First-principles data

F4 H2 Rb1 Tl1 (I422, tetragonal) by r2SCAN → mean Bader charge (Rb) 0.91 e, mean Bader charge (Tl) 0.89 e, mean Bader charge (H) 0.73 e, mean Bader charge (F) -0.81 e
nickel hafnium silicide (Ni₂HfSi) (P6₃/mmc, hexagonal) by r2SCAN → mean Bader charge (Ni) -0.85 e, mean Bader charge (Hf) 1.75 e, mean Bader charge (Si) -0.05 e
copper titanium sulfide (Cu₄TiS₄) (I4̄2m, tetragonal) by r2SCAN → mean Bader charge (Cu) 0.51 e, mean Bader charge (Ti) 1.63 e, mean Bader charge (S) -0.92 e
Y-Pt-Ga-Al compound YPt₂GaAl (I4̄m2, tetragonal) by r2SCAN → mean Bader charge (Y) 1.87 e, mean Bader charge (Pt) -2.16 e, mean Bader charge (Ga) 0.47 e, mean Bader charge (Al) 1.97 e
C24H14 (P21/c) by r2SCAN+rVV10 → mean Bader charge (C) -0.03 e, mean Bader charge (H) 0.05 e
yttrium platinum zinc silicide (Y₃PtZn₃Si₂) (P6̄2m, hexagonal) by r2SCAN → mean Bader charge (Y) 1.65 e, mean Bader charge (Pt) -1.75 e, mean Bader charge (Zn) 0.00 e, mean Bader charge (Si) -1.60 e
Sc-Pt compound Sc₃Pt (Cmcm, orthorhombic) by r2SCAN → mean Bader charge (Sc) 0.99 e, mean Bader charge (Pt) -2.98 e
manganese vanadium iodide (MnVI₆) (C2/m, monoclinic) by r2SCAN+U+rVV10 → mean Bader charge (Mn) 1.20 e, mean Bader charge (V) 1.42 e, mean Bader charge (I) -0.44 e
bismuth nickel telluride (BiNi₂Te₂) (P6₃/mmc, hexagonal) by r2SCAN+rVV10 → mean Bader charge (Bi) 0.40 e, mean Bader charge (Ni) -0.07 e, mean Bader charge (Te) -0.13 e
K2ZrO3 (Pnma) by r2SCAN → mean Bader charge (K) 0.84 e, mean Bader charge (Zr) 2.48 e, mean Bader charge (O) -1.38 e
Zn3CoAl8O16 (P-4m2) by r2SCAN+U → mean Bader charge (Zn) 1.33 e, mean Bader charge (Co) 1.37 e, mean Bader charge (Al) 2.58 e, mean Bader charge (O) -1.63 e
Hg2 S1 Se2 Tl6 (C2/m, monoclinic) by r2SCAN+rVV10 → mean Bader charge (Hg) -0.07 e, mean Bader charge (Tl) 0.47 e, mean Bader charge (Se) -0.85 e, mean Bader charge (S) -0.95 e
Mg-Au-Bi compound Mg₄AuBi (Pmc2₁, orthorhombic) by r2SCAN → mean Bader charge (Mg) 1.49 e, mean Bader charge (Au) -3.52 e, mean Bader charge (Bi) -2.42 e
calcium lanthanum yttrium telluride (CaLaY₂Te₄) (P2/m, monoclinic) by r2SCAN+rVV10 → mean Bader charge (Ca) 1.41 e, mean Bader charge (La) 1.46 e, mean Bader charge (Y) 1.67 e, mean Bader charge (Te) -1.55 e
Cr-Rh compound Cr₈Rh (I4/mmm, tetragonal) by r2SCAN → mean Bader charge (Cr) 0.15 e, mean Bader charge (Rh) -1.22 e
Y-Mg-Ni compound Y₃MgNi (P2₁/m, monoclinic) by r2SCAN → mean Bader charge (Y) 0.92 e, mean Bader charge (Mg) -0.92 e, mean Bader charge (Ni) -1.85 e
Ca₃Mn₂CmO₈ (P4mm, tetragonal) by r2SCAN+U → mean Bader charge (Ca) 1.59 e, mean Bader charge (Mn) 1.90 e, mean Bader charge (Cm) 2.07 e, mean Bader charge (O) -1.33 e
C₆H₁₆Br₆N₄O₄Re (P1̄, triclinic) by r2SCAN+rVV10 → mean Bader charge (N) -1.34 e, mean Bader charge (H) 0.49 e, mean Bader charge (Re) 1.50 e, mean Bader charge (C) 0.67 e, mean Bader charge (O) -1.25 e, mean Bader charge (Br) -0.52 e
niobium aluminum antimonide (Nb₆AlSb) (Pm3̄, cubic) by r2SCAN → mean Bader charge (Nb) 0.21 e, mean Bader charge (Al) -0.01 e, mean Bader charge (Sb) -1.23 e
scandium cobalt phosphide (ScCoP) (Pnma, orthorhombic) by r2SCAN → mean Bader charge (Sc) 1.55 e, mean Bader charge (Co) -0.21 e, mean Bader charge (P) -1.34 e
Ge3 Hf2 N3 Ti4 (C2/c, monoclinic) by r2SCAN → mean Bader charge (Hf) 1.72 e, mean Bader charge (Ti) 1.46 e, mean Bader charge (Ge) -1.15 e, mean Bader charge (N) -1.94 e
K₂Fe₂O(C₂O₄)₂Cl₂·4H₂O (Fdd2, orthorhombic) by r2SCAN+U+rVV10 → mean Bader charge (K) 0.89 e, mean Bader charge (Fe) 1.88 e, mean Bader charge (H) 0.59 e, mean Bader charge (C) 1.75 e, mean Bader charge (O) -1.22 e, mean Bader charge (Cl) -0.69 e
europium germanide (Eu₂Ge) (Pnma, orthorhombic) by r2SCAN → mean Bader charge (Eu) 1.09 e, mean Bader charge (Ge) -2.18 e
C₁₅H₁₇N₃O₂ (P1̄, triclinic) by r2SCAN+rVV10 → mean Bader charge (C) 0.31 e, mean Bader charge (H) 0.05 e, mean Bader charge (O) -1.25 e, mean Bader charge (N) -1.02 e